AgAuP3 (space group C2/m)
functional: r2SCAN meta-GGA
root-mean-square displacement of silver atoms along a at 298 K: 0.131 Å
root mean square displacement (RMSD) of Ag along the crystallographic b axis at 298 K: 0.133 Å
root mean square atomic displacement (Ag, ∥ c, 298 K): 0.165 Å
root-mean-square displacement of gold atoms along a at 298 K: 0.088 Å
root mean square displacement (RMSD) of Au along the crystallographic b axis at 298 K: 0.122 Å
root mean square atomic displacement (Au, ∥ c, 298 K): 0.113 Å